ordered Sr0.2Ca0.8Se (C2/m, monoclinic), (31-2) face, SrCa4Se5 termination above SrCa4Se5
functional: r2SCAN+rVV10
outward relaxation of surface Se atoms relative to the slab center: 0.04 Å
outward relaxation of surface Ca atoms relative to the slab center: -0.11 Å
outward relaxation of surface Sr atoms relative to the slab center: 0.05 Å

La3CuSiS7 (P6_3, hexagonal), (10-10) face, S termination above S and La, from the bulk band edges
functional: DFT-r2SCAN
electron affinity χ: 3.6 eV

CdSnAsP (R3m, rhombohedral), (01-12) face, AsP termination above Sn and, on the other side, Cd termination above Sn
functional: r2SCAN+rVV10
average surface formation energy: 0.83 J/m²
average tensile surface stress (τ_11 + τ_22)/2: 0.5 N/m

D1a MoNi4, (121) face, MoNi4 termination above MoNi4
functional: DFT-r2SCAN
outward relaxation of surface Ni atoms relative to the slab center: -0.03 Å
outward relaxation of surface Mo atoms relative to the slab center: -0.09 Å

MnCo3Al2 (P-3m1, trigonal), (10-10) face, MnCo2Al termination above Co2Al2
functional: DFT-r2SCAN
direction-averaged surface stress (tensile positive): 0.5 N/m

C14H6K2O18Tb2 (P-1, triclinic), (01-1) face, H (out of HO) termination above half a layer of H, K, O, O (out of HO) and H
functional: r2SCAN+rVV10
E_surf: 0.4 J/m²

Li2CN2 (I4/mmm, tetragonal), praseodymium at the lithium position, in the growth that favours it most
functional: r2SCAN with HSE06 band edges
formation energy at the VBM for charge state +2: -1.10 eV
formation energy at the VBM for charge state +1: 1.46 eV
formation energy at the VBM for charge state 0: 4.57 eV
formation energy at the VBM for charge state -1: 9.27 eV
formation energy at the VBM for charge state -2: 14.20 eV

inverse perovskite Ba3PbO, (100) face, BaPb termination above Ba2O
functional: r2SCAN+rVV10
work function Φ: 3.0 eV

Sr3Mg2Cu2P4 (P-3m1), (10-11) surface, ending in Cu over P, Sr, Mg and P
functional: DFT-r2SCAN
outward relaxation of surface Cu atoms relative to the slab center: -0.54 Å

Ni3PdSi4 (Pmm2), (001) surface, ending in 2 Ni over 2 Si
functional: DFT-r2SCAN
work function Φ: 4.1 eV

Al4B6O15 (R3)
functional: DFT-r2SCAN
computed energy gap: 6.6 eV

alpha-quartz SiO2 (P3221), N on O's site next to S on O's site
functional: DFT-r2SCAN
remark: the host may rearrange around N_O–S_O(+2)
(2+/+) level relative to the valence band maximum: 0.41 eV

Au0.254Pt0.746 (Fm-3m, cubic), random mixed crystal
functional: DFT-r2SCAN
V/N: 16 A^3/atom

LaCF (C2/m, monoclinic), (100) face, half a layer of La termination above F and, on the other side, half a layer of La termination above C
functional: DFT-r2SCAN
average surface formation energy: 1.24 J/m²
average tensile surface stress (τ_11 + τ_22)/2: 0.2 N/m

Al2O3 (Pna21), Ti on Al's site, site 4a at 0.17 0.03 0
functional: r2SCAN with HSE06 band edges
N_unpaired (q = +1): 0.00
N_unpaired (q = 0): 1
N_unpaired (q = -1): 2

antiferroelectric NaCN (Pmmn, orthorhombic), (101) face, CN termination above Na
functional: DFT-r2SCAN
E_surf: 0.2 J/m²

BaNiO2 (Cmcm, orthorhombic), carbon at the oxygen position, in the growth that favours it most
functional: r2SCAN with HSE06 band edges
remark: further charges may be stable
formation energy with the Fermi level at midgap: 4.46 eV

Ba3Zn5In2O11 (F-43m, cubic), (100) face, half a layer of Zn termination above Ba, from the bulk band edges
functional: DFT-HSE06
ionization potential: 4.6 eV

RbOH·H2O (Cmc2_1, orthorhombic), fluorine at the oxygen position, site 4a at 0 0.16 0.49
functional: r2SCAN with HSE06 band edges
(+/-) level relative to the valence band maximum: 3.99 eV
(+/-) level's depth below the conduction band minimum: 2.15 eV

Mg3Se2S (Cc), interstitial Se
functional: r2SCAN+rVV10 with HSE06 band edges
remark: further charges may be stable
no-phonon line energy for electron trapping by the defect in charge state +2: 2.89 eV
Franck–Condon shift for electron capture at charge +2: 1.28 eV
luminescence band maximum for radiative capture of an electron by the defect with charge +2: 1.61 eV
emission linewidth at room temperature for electron capture by the +2 charge state: 0.62 eV

BeZnSn2As4 (I-4, tetragonal), (001) face, half a layer of As termination above BeSn, from the bulk band edges
functional: DFT-HSE06
ionization potential: 5.3 eV

BaSi4O9 (P321, trigonal), phosphorus at the silicon position, site 6g at 0.15 0.66 0.41, in the growth that favours it most
functional: r2SCAN with HSE06 band edges
formation energy with the Fermi level at midgap: 0.85 eV

M'-YTaO4 (P2/c), Y vacancy, in the growth that favours it most
functional: r2SCAN with HSE06 band edges
formation energy with the Fermi level at midgap: 2.05 eV

BaSiN2 (Cmce, orthorhombic), hydrogen interstitial defect, in the growth that favours it most
functional: r2SCAN with HSE06 band edges
formation energy at the VBM for charge state +1: -0.49 eV
formation energy at the VBM for charge state 0: 2.79 eV
formation energy at the VBM for charge state -1: 4.55 eV